Computed values

Br₃H₃S₃TiZr₂ (space group Cm, #8) by PBEsol+DMFT → theoretical band gap 1.34 eV
BrI₂Lu (space group P2₁/m, #11) by DFT-r2SCAN → static relative permittivity 6.3